gas-phase reaction SnCl4 + CH3OH → Sn(CH3O)Cl3 + HCl
functional: r2SCAN-D4//ωB97X-D3(BJ)
ΔH_r(T = 298 K): 47.9 kJ mol⁻¹

vapor-phase ligand metathesis of HfI4 with AlH(CH3)2 giving HfHI3 and Al(CH3)2I
functional: PBE0-D3(BJ)//ωB97X-D3(BJ)
remark: not checked against measurements
ΔH_r(T = 298 K): 30.4 kJ mol⁻¹

gas-phase reaction C2H6 → C2H4 + H2
functional: r2SCAN-D4//PBE0-D3(BJ)
remark: not checked against measurements
ΔH_r(T = 298 K): 146.1 kJ mol⁻¹

gas-phase reaction Ti(iPr)(NMe2)3 → TiH(NMe2)3 + propene
functional: PBE0-D3(BJ)
remark: not checked against measurements
298 K reaction enthalpy: 113.8 kJ mol⁻¹
entropy of reaction, ΔS_rxn (T = 298 K, P = 1 bar): 168 J/(mol K)